Computed values

At the harmonic transition-state theory on optB88-vdW//rev-vdW-DF2 level, the bond scission of adsorbed CHNC(CH3)NC that gives CNC(CH3)NC* and H* on ruthenium (10-15) (remark: the same calculation in rev-vdW-DF2 missed its lab check on barriers) shows a lg(k$_{fwd}$/s⁻¹) at 200 °C of 10.3, a lg(k$_{fwd}$/s⁻¹) at 300 °C of 11.0, a lg(k$_{fwd}$/s⁻¹) at 400 °C of 11.5 and a log10 k$_{b}$ (s⁻¹ per site, unit coverages) at 300 °C of 5.4.